DFT results

Formula & Theory & Remark & Bond-breaking enthalpy at 298 K [kJ/mol] \\
\hline
gas-phase reaction Ir(CO)3 → Ir(CO)2 + CO & CCSD(T)//PBE0-D3(BJ) & not checked against measurements; spin-orbit coupling is treated only roughly & 126.9 \\